Simulation summary

We ran DFT (r2SCAN) on cubic Li3OCl (Pm-3m, No. 221) and found that its calculated bandgap is 5.61 eV.